Simulation summary

| Compound | Case | Method | Mean length of the stretching bonds [Å] | Cartesian force constant between the bond's two atoms (along the bond) [eV/Å²] |
|---|---|---|---|---|
| hydroxylated (101) face of α-cristobalite SiO2 with 4.9 OH nm⁻² present as single silanols | band of the antisymmetric Sn-O stretch of OH bonded to Sn (one mode per cell) at the reacting site before the step Sn-O-H* + HfCl4 → Sn-O-HfCl3* + HCl (earlier: SnCl4 binds at O-H and loses Cl as HCl, then H2O replaces the grafted group's Cl with OH, releasing HCl (three times)), cell area 1.6 nm² | r2SCAN+rVV10 | 1.987 | 15.8 |